Simulation summary

compound & system & method & remark & E_vac − EF [eV] \\
\hline
W3NbS7Se & freestanding sheet & DFT (r2SCAN) & doubtful & 5.77 \\
GeSeTe & freestanding sheet, -0.5% equibiaxial in-plane strain & HSE12s & - & 5.35 \\
ZrSnTeS3 & sheet & DFT-PBEsol & doubtful & 5.59 \\
TaS2 & freestanding sheet & DFT-PBEsol & - & 5.09 \\
TiCl3 & freestanding sheet & DFT-PBEsol & - & 5.11 \\
WReSeS3 & freestanding sheet, uniaxially strained by -1% along a shortest lattice vector & DFT (r2SCAN) & doubtful & 4.30 \\
Ge2S3Te & sheet, +1.6% biaxial strain in its plane & WC & - & 5.49 \\
HfZrTi2Se8 & sheet, +1% uniaxial strain in its plane, at right angles to a shortest lattice vector & DFT-PBEsol & - & 5.33 \\
MoTe2 & sheet & hybrid DFT (HSE06) & - & 4.68 \\
CdSnSeTe & freestanding sheet, -1% equibiaxial in-plane strain & DFT (LDA) & doubtful & 4.54 \\
MgC12 & freestanding sheet & DFT-PBEsol & - & 3.44 \\
Sn2NbS6 & freestanding sheet & DFT-PBEsol & - & 5.68 \\
NiO & sheet & WC & - & 4.94 \\
TaMoS2Se2 & freestanding sheet, uniaxially strained by +1% along a shortest lattice vector & r2SCAN+rVV10 & doubtful & 6.01 \\
WTeO6 & sheet & DFT-PBEsol & doubtful & 8.65 \\
TiSSe & freestanding sheet, +1% in-plane uniaxial strain perpendicular to the shortest lattice vector & DFT-PBEsol & doubtful & 5.45 \\
MoReSe4 & freestanding sheet, uniaxially strained by +1% along a shortest lattice vector & DFT (r2SCAN) & - & 4.37 \\
TaSSe & freestanding sheet & DFT-PBEsol & doubtful & 5.74 \\
WReS4 & freestanding sheet & DFT (r2SCAN) & doubtful & 4.20 \\
Zr4Se3Te5 & sheet & DFT (LDA) & - & 5.13 \\
AgF & sheet, -2% biaxial strain in its plane & DFT-PBEsol & - & 7.74 \\
FeCl2 & sheet, on the lattice of CuCl2 & DFT-PBEsol & - & 5.47 \\
Ta2MoS6 & sheet & DFT (r2SCAN) & - & 6.13 \\
AmOBr & freestanding sheet & DFT-PBEsol & doubtful & 5.28 \\
Nb2S3Te & freestanding sheet, uniaxially strained by -0.8% along a shortest lattice vector & r2SCAN+rVV10 & doubtful & 5.94 \\
Hf4Se3Te5 & freestanding sheet & DFT-PBEsol & - & 4.77 \\
AgSbGa2S5 & freestanding sheet & DFT (r2SCAN) & doubtful & 3.81 \\
Ti2SSe3 & sheet & DFT-PBEsol & - & 5.38 \\
Ta3TeSeS4 & freestanding sheet & DFT (r2SCAN) & doubtful & 4.66 \\
HfSnSSe3 & freestanding sheet, at the lattice parameters of TiSnSSe3 & DFT-PBEsol & - & 5.67 \\
PdNb2Se6 & freestanding sheet, at the lattice parameters of PdNb2S6 & DFT (LDA) & - & 5.33 \\
Cd2SeTe & freestanding sheet & DFT (LDA) & - & 4.88 \\